Calculated properties

- Sb4O4TeS (Cmmm): DFT-HSE06 (remark: doubtful) theoretical lowest direct bandgap 0.975 eV
- Al2In3PSb4 (R3m, no. 160), +3% biaxial strain in the (0001) plane, other dimensions held: PBE0 theoretical lowest direct bandgap 0.665 eV
- CaNa2SiSe4 (I-42m, no. 121): DFT-r2SCAN theoretical lowest direct bandgap 2.592 eV
- Zn2Cd2MgSe5 (I-4m2, no. 119): DFT-PBEsol theoretical lowest direct bandgap 0.984 eV
- SnPb3O6 (R-3, no. 148), at 1.5 GPa: PBEsol0 theoretical lowest direct bandgap 3.503 eV
- MgSn2S2Se (Immm): r2SCAN0 theoretical lowest direct bandgap 1.843 eV
- Hf2TiSe3S3 (P1), at 4.5 GPa: SCAN (remark: doubtful: the gap is so narrow that the bands may be crossed or inverted) theoretical lowest direct bandgap 0.733 eV
- ScAlN2 (P-4m2), at 8 GPa: DFT-HSE06 theoretical lowest direct bandgap 4.213 eV